{"formula": "Al2La6SiS14", "sg": "No. 143", "xc": "r²SCAN", "m_e* [m_e]": 1.10}
{"formula": "TbPmK2Se4", "sg": "No. 10", "xc": "r2SCAN+rVV10", "m_e* [m_e]": 0.55}
{"formula": "Rh5AgGa4", "sg": "P4/mmm", "xc": "r²SCAN", "remark": "metallic, and in good metals electrons carry most of the heat", "Pugh's ratio B/G": 2.39, "compressional wave velocity [km/s]": 5.28, "shear-wave speed c_s [km/s]": 2.74, "Debye velocity [km/s]": 3.06, "Debye temperature T_D [K]": 379, "theoretical minimum κ_L [W/(m K)]": 1.0}
{"formula": "NbTl2NaSe4", "sg": "No. 82", "xc": "r2SCAN+rVV10", "calculated E_g [eV]": 1.99}
{"formula": "GaZn2CuSc4", "sg": "No. 166", "xc": "r²SCAN", "average volume per atom [Å³/atom]": 18.1}
{"formula": "LaCu2GeSi", "sg": "I4mm", "xc": "r²SCAN", "mean imaginary part of the interband dielectric function from 800 to 2500 nm": 18}
{"formula": "Ba11Os4O24", "sg": "I41/a", "xc": "r²SCAN", "C11 [GPa]": 150, "C12 [GPa]": 70.7, "C13 [GPa]": 64.2, "C33 [GPa]": 135, "C44 [GPa]": 37.5, "C66 [GPa]": 35.8}
{"formula": "Ga16Sr8S31", "sg": "No. 1", "xc": "r²SCAN", "formation energy per atom [eV atom⁻¹]": -1.35}